Calculated properties

With r2SCAN+rVV10 on r2SCAN geometries, we obtain for (10-10) cleavage with Mn replacing Al atoms at the fracture plane in AlN (No. 186) (B4 structure, planar density of manganese atoms 1.62/nm², equivalent to 1 in 4 primitive cells of the plane, zero net cell charge, atomic layers 1.79 Å apart at the cleavage plane, each half ending in Al and N) (remark: not checked against measurements; may depend on the slab's thickness) a relaxed ΔW_sep per Mn atom (bulk-to-surface E_seg, negative if embrittling) of -1.36 eV, a relative shift of the relaxed separation work from the pure-crystal value of -6.7 % and a relaxed cleavage energy (sum over both faces) of 4.89 J/m².